Q: What does HSE06 with spin–orbit coupling give for conduction-band electrons in gallium monoarsenide (GaAs)?
A: The Seebeck coefficient at 900 K and a carrier concentration of 1e+18 cm⁻³ is -370 μV/K, the Seebeck coefficient at 900 K and a carrier concentration of 1e+19 cm⁻³ is -231 μV/K and the Seebeck coefficient at 900 K and a carrier concentration of 1e+20 cm⁻³ is -179 μV/K.

Task: estimate the HSE06 with spin–orbit coupling result for holes in BaZn2(BO3)2 in No. 19 (remark: The holes are so heavy that they may hop rather than move in bands, which the calculation assumes).
Answer: maximum power factor per unit relaxation time (PF/τ) at room temperature 7.7 ×10¹⁰ W/(m K² s), maximum power factor per unit relaxation time (PF/τ) at 600 K 7.7 ×10¹⁰ W/(m K² s) and maximum power factor per unit relaxation time (PF/τ) at 900 K 7.5 ×10¹⁰ W/(m K² s)

Task: estimate the r2SCAN+U result for HfMoO4 in No. 12.
Answer: F_vib(50 K) 67 meV per atom, F_vib(100 K) 66 meV per atom, F_vib(200 K) 57 meV per atom, F_vib(298 K) 42 meV per atom, F_vib(600 K) -43 meV per atom and F_vib(1000 K) -210 meV per atom

Q: What does DFT-r2SCAN give for the silicon 2p core state in CoNi3Si8 in No. 221 (reference: silicon, in space group 227)?
A: The binding energy E_B (E_F = 0) is 99.89 eV, the ΔBE is 1.10 eV, the initial-state component of the XPS chemical shift is 1.51 eV and the final-state contribution to the core-level shift is -0.41 eV.

Q: What does HSE06 with spin–orbit coupling give for holes in AgVTeO6 in P-31c?
A: The maximum power factor per unit relaxation time (PF/τ) at room temperature is 14 ×10¹⁰ W/(m K² s), the maximum power factor per unit relaxation time (PF/τ) at 600 K is 26 ×10¹⁰ W/(m K² s) and the maximum power factor per unit relaxation time (PF/τ) at 900 K is 31 ×10¹⁰ W/(m K² s).

Q: What does DFT-r2SCAN give for Ca2CuZn2P3 in No. 194?
A: The ω_max is 351 cm⁻¹, the maximum ω_LO(Γ) is 336 cm⁻¹, the average phonon frequency ⟨ω⟩ is 198 cm⁻¹, the Debye characteristic temperature from the first moment of the phonon spectrum is 379 K, the largest phonon band gap is 0 cm⁻¹ and the zero-point vibrational energy (ZPVE) is 36.7 meV per atom.

Task: estimate the DFT-r2SCAN result for BaAl2Sb2O7 in No. 155 (remark: signs depend on the cell's orientation).
Answer: r11 1.12 pm/V and r41 0.55 pm/V

Task: estimate the r2SCAN+U result for Cs4CdNi3F12 in R-3m.
Answer: heat of formation -2.66 eV per atom

Q: What does DFT-r2SCAN give for Y2Cr3O12 in Fddd?
A: The α_e is 3.09, the electron polaron binding energy is 177 meV, the polaron mass for electrons is 2.5 m₀ and the mean longitudinal optical phonon energy is 55 meV.

Q: What does r2SCAN+rVV10 give for Rb3Rh2Br9 in No. 194?
A: The ω_max is 269 cm⁻¹, the average phonon frequency ⟨ω⟩ is 113 cm⁻¹, the Debye characteristic temperature from the first moment of the phonon spectrum is 217 K, the largest phonon band gap is 44 cm⁻¹, the zero-point vibrational energy (ZPVE) is 21.1 meV per atom and the c_v at 298 K is 0.286 J/(g K).

Task: estimate the DFT-r2SCAN result for SrBiO2I in No. 63 (at 600 K).
Answer: frequency at which the normalised accumulated lattice thermal conductivity for 100 nm crystallites reaches 50% 53 cm⁻¹ and frequency at which the normalised accumulated lattice thermal conductivity for 100 nm crystallites reaches 90% 356 cm⁻¹

Task: estimate the r2SCAN+U result for CrSnSbO6 in No. 102 (at 300 K).
Answer: third-order force as a percentage of the second-order force for classical thermal displacements 13, 100 × τ_4ph⁻¹/τ_total⁻¹ for heat-carrying modes 3 and percentage contribution of tunneling to thermal conductivity 1